Simulation summary

HSE06 predicts that Y₂RuFe₃ (P6₃/mmc, #194) has a net magnetic moment μ of 1.18 μB per atom.

PET-OMAD-S (machine-learned potential) gives Zr3TiPt4Pd8 (I4/mmm) an arithmetic mean of the Voigt and Reuss shear moduli of 92.91 GPa, a Young's modulus (Voigt–Reuss–Hill average) of 240.2 GPa, a frequency of the highest optical mode at Γ in the computed cell of 199.9 cm⁻¹, an alloy formation enthalpy from the P4/mmm parent compounds ZrPtPd₂ and TiPtPd₂ of 3.629 meV per atom, a Hill-averaged Poisson ratio of 0.293 and a vL (polycrystal) of 4.913 km s⁻¹.

HSE06 predicts that the neutral point defect V_{O} in Ba₅Bi₃O (Fmmm, #69) (36-atom supercell, elemental reference states) (remark: doubtful: it includes the strain energy of another functional's geometry) has an energy of formation of 4.60 eV.

AM05 predicts that the point defect Hg_{Ag} in NaAg₃TiTe₄ (P4̄3m, #215) (1 of 12 replaced) has a total spin magnetic moment of the cell of 0.999 μB and a highest spin magnetic moment among all atomic sites of 0.393 μB.

DD-r²SCANH predicts that the point defect Zn_{Ta} in fergusonite GdTaO₄ (C2/c, #15) (1 of 8 replaced) has a calculated widest DOS gap near the Fermi level EF of 3.827 eV, a calculated HOMO-LUMO gap of 0.657 eV, a total spin magnetic moment of the cell of 53 μB and a highest spin magnetic moment among all atomic sites of 6.960 μB.

HSE06 gives the point defect Bi_{Pt} in L12 Pt₃In (8.33% Bi doping) a DOS near EF (about ±0.4 eV) of 0.243 states/eV per atom.

PBEsol predicts that HfSnS₃Se (Imm2, #44) (remark: doubtful: the gap is so narrow that the bands may be crossed or inverted) has a calculated direct band gap of 0.046 eV.

r²SCAN+rVV10 predicts that Ir₃Rh₃Al₈ (Pm, #6) has a calculated band gap of 0.00 eV.